Simulation summary

Within scalar-relativistic r2SCAN, an isolated pair of neutral Hf and Au atoms (lowest electronic state found) is found to have a highest occupied one-electron energy level at an internuclear separation of 1.6 Å of -3.60 eV, a highest occupied one-electron energy level at an internuclear separation of 1.8 Å of -3.69 eV, a highest occupied one-electron energy level at an internuclear separation of 2 Å of -3.84 eV and a highest occupied one-electron energy level at an internuclear separation of 2.2 Å of -4.06 eV.

a pair of neutral Ir and Tl atoms in vacuum (most stable electronic state found) was studied in scalar-relativistic r2SCAN, where its highest occupied one-electron energy level at an internuclear separation of 0.45 Å equals -3.49 eV, its highest occupied one-electron energy level at an internuclear separation of 0.5 Å equals -3.89 eV, its highest occupied one-electron energy level at an internuclear separation of 0.6 Å equals -5.44 eV, its highest occupied one-electron energy level at an internuclear separation of 0.7 Å equals -5.91 eV, its highest occupied one-electron energy level at an internuclear separation of 0.8 Å equals -6.06 eV and its highest occupied one-electron energy level at an internuclear separation of 0.9 Å equals -6.33 eV.

Within scalar-relativistic r2SCAN, a pair of neutral H and Mo atoms in vacuum (most stable electronic state found) is found to have a highest occupied one-electron energy level at an internuclear separation of 0.6 Å of -4.29 eV, a highest occupied one-electron energy level at an internuclear separation of 0.7 Å of -4.27 eV, a highest occupied one-electron energy level at an internuclear separation of 0.8 Å of -4.31 eV, a highest occupied one-electron energy level at an internuclear separation of 0.9 Å of -4.38 eV, a highest occupied one-electron energy level at an internuclear separation of 1 Å of -4.46 eV and a highest occupied one-electron energy level at an internuclear separation of 1.1 Å of -4.56 eV.

a pair of neutral Be and Ar atoms in vacuum (most stable electronic state found) was studied in scalar-relativistic r2SCAN, where its highest occupied one-electron energy level at an internuclear separation of 0.3 Å equals -1.74 eV, its highest occupied one-electron energy level at an internuclear separation of 0.35 Å equals -1.99 eV, its highest occupied one-electron energy level at an internuclear separation of 0.4 Å equals -2.16 eV, its highest occupied one-electron energy level at an internuclear separation of 0.45 Å equals -2.26 eV, its highest occupied one-electron energy level at an internuclear separation of 0.5 Å equals -2.31 eV and its highest occupied one-electron energy level at an internuclear separation of 0.6 Å equals -3.17 eV.

Within scalar-relativistic r2SCAN, a pair of neutral Ni and Nb atoms in vacuum (most stable electronic state found) is found to have a highest occupied one-electron energy level at an internuclear separation of 2 Å of -3.77 eV.

a pair of neutral Cs and Ta atoms in vacuum (most stable electronic state found) was studied in scalar-relativistic r2SCAN, where its highest occupied one-electron energy level at an internuclear separation of 0.9 Å equals -4.13 eV, its highest occupied one-electron energy level at an internuclear separation of 1 Å equals -4.11 eV, its highest occupied one-electron energy level at an internuclear separation of 1.1 Å equals -4.06 eV, its highest occupied one-electron energy level at an internuclear separation of 1.2 Å equals -4.13 eV, its highest occupied one-electron energy level at an internuclear separation of 1.3 Å equals -4.25 eV and its highest occupied one-electron energy level at an internuclear separation of 1.4 Å equals -4.08 eV.

a pair of neutral Zr and Ru atoms in vacuum (most stable electronic state found) was studied in scalar-relativistic r2SCAN, where its highest occupied one-electron energy level at an internuclear separation of 0.3 Å equals -3.15 eV, its highest occupied one-electron energy level at an internuclear separation of 0.35 Å equals -2.98 eV, its highest occupied one-electron energy level at an internuclear separation of 0.4 Å equals -2.04 eV, its highest occupied one-electron energy level at an internuclear separation of 0.45 Å equals -3.24 eV, its highest occupied one-electron energy level at an internuclear separation of 0.5 Å equals -3.07 eV and its highest occupied one-electron energy level at an internuclear separation of 0.6 Å equals -2.72 eV.

Within scalar-relativistic r2SCAN, a pair of neutral Y and Lu atoms in vacuum (most stable electronic state found) is found to have a highest occupied one-electron energy level at an internuclear separation of 0.8 Å of -4.53 eV, a highest occupied one-electron energy level at an internuclear separation of 0.9 Å of -4.21 eV, a highest occupied one-electron energy level at an internuclear separation of 1 Å of -4.28 eV, a highest occupied one-electron energy level at an internuclear separation of 1.1 Å of -3.87 eV, a highest occupied one-electron energy level at an internuclear separation of 1.2 Å of -3.56 eV and a highest occupied one-electron energy level at an internuclear separation of 1.3 Å of -3.64 eV.

a pair of neutral C and Sc atoms in vacuum (most stable electronic state found) was studied in scalar-relativistic r2SCAN, where its highest occupied one-electron energy level at an internuclear separation of 0.8 Å equals -2.70 eV, its highest occupied one-electron energy level at an internuclear separation of 0.9 Å equals -2.32 eV, its highest occupied one-electron energy level at an internuclear separation of 1 Å equals -2.59 eV, its highest occupied one-electron energy level at an internuclear separation of 1.1 Å equals -3.05 eV, its highest occupied one-electron energy level at an internuclear separation of 1.2 Å equals -3.35 eV and its highest occupied one-electron energy level at an internuclear separation of 1.3 Å equals -3.49 eV.

a pair of neutral Li and Tc atoms in vacuum (most stable electronic state found) was studied in scalar-relativistic r2SCAN, where its highest occupied one-electron energy level at an internuclear separation of 0.1 Å equals -4.49 eV, its highest occupied one-electron energy level at an internuclear separation of 0.125 Å equals -4.55 eV, its highest occupied one-electron energy level at an internuclear separation of 0.15 Å equals -4.60 eV, its highest occupied one-electron energy level at an internuclear separation of 0.2 Å equals -4.68 eV, its highest occupied one-electron energy level at an internuclear separation of 0.25 Å equals -4.72 eV and its highest occupied one-electron energy level at an internuclear separation of 0.3 Å equals -4.45 eV.

Within scalar-relativistic r2SCAN, a pair of neutral Ba and Ta atoms in vacuum (most stable electronic state found) is found to have a highest occupied one-electron energy level at an internuclear separation of 0.4 Å of -2.77 eV, a highest occupied one-electron energy level at an internuclear separation of 0.45 Å of -5.04 eV, a highest occupied one-electron energy level at an internuclear separation of 0.5 Å of -3.79 eV, a highest occupied one-electron energy level at an internuclear separation of 0.6 Å of -2.69 eV, a highest occupied one-electron energy level at an internuclear separation of 0.7 Å of -3.24 eV and a highest occupied one-electron energy level at an internuclear separation of 0.8 Å of -3.53 eV.

Within scalar-relativistic r2SCAN, a pair of neutral C and Mn atoms in vacuum (most stable electronic state found) is found to have a highest occupied one-electron energy level at an internuclear separation of 0.8 Å of -2.36 eV, a highest occupied one-electron energy level at an internuclear separation of 0.9 Å of -3.61 eV, a highest occupied one-electron energy level at an internuclear separation of 1 Å of -3.87 eV, a highest occupied one-electron energy level at an internuclear separation of 1.1 Å of -4.16 eV, a highest occupied one-electron energy level at an internuclear separation of 1.2 Å of -4.44 eV and a highest occupied one-electron energy level at an internuclear separation of 1.3 Å of -4.69 eV.

a pair of neutral Li and Cl atoms in vacuum (most stable electronic state found) was studied in scalar-relativistic r2SCAN, where its highest occupied one-electron energy level at an internuclear separation of 0.25 Å equals -4.27 eV, its highest occupied one-electron energy level at an internuclear separation of 0.3 Å equals -5.96 eV, its highest occupied one-electron energy level at an internuclear separation of 0.35 Å equals -6.18 eV, its highest occupied one-electron energy level at an internuclear separation of 0.4 Å equals -5.98 eV, its highest occupied one-electron energy level at an internuclear separation of 0.45 Å equals -5.69 eV and its highest occupied one-electron energy level at an internuclear separation of 0.5 Å equals -5.41 eV.

a pair of neutral Rb and Y atoms in vacuum (most stable electronic state found) was studied in scalar-relativistic r2SCAN, where its highest occupied one-electron energy level at an internuclear separation of 1.3 Å equals -3.53 eV, its highest occupied one-electron energy level at an internuclear separation of 1.4 Å equals -2.90 eV, its highest occupied one-electron energy level at an internuclear separation of 1.5 Å equals -2.55 eV, its highest occupied one-electron energy level at an internuclear separation of 1.6 Å equals -2.66 eV, its highest occupied one-electron energy level at an internuclear separation of 1.8 Å equals -2.53 eV and its highest occupied one-electron energy level at an internuclear separation of 2 Å equals -2.53 eV.

Within scalar-relativistic r2SCAN, a pair of neutral F and In atoms in vacuum (most stable electronic state found) is found to have a highest occupied one-electron energy level at an internuclear separation of 0.5 Å of -4.32 eV, a highest occupied one-electron energy level at an internuclear separation of 0.6 Å of -3.82 eV, a highest occupied one-electron energy level at an internuclear separation of 0.7 Å of -3.50 eV, a highest occupied one-electron energy level at an internuclear separation of 0.8 Å of -3.50 eV, a highest occupied one-electron energy level at an internuclear separation of 0.9 Å of -3.41 eV and a highest occupied one-electron energy level at an internuclear separation of 1 Å of -2.98 eV.

an isolated pair of neutral H and Te atoms (lowest electronic state found) was studied in scalar-relativistic r2SCAN, where its highest occupied one-electron energy level at an internuclear separation of 0.25 Å equals -6.67 eV, its highest occupied one-electron energy level at an internuclear separation of 0.3 Å equals -6.59 eV, its highest occupied one-electron energy level at an internuclear separation of 0.35 Å equals -6.57 eV, its highest occupied one-electron energy level at an internuclear separation of 0.4 Å equals -6.57 eV, its highest occupied one-electron energy level at an internuclear separation of 0.45 Å equals -6.57 eV and its highest occupied one-electron energy level at an internuclear separation of 0.5 Å equals -6.54 eV.